First-principles data

[r2SCAN meta-GGA] PtS-type PtO (001) surface: surface energy = 1.14 J/m2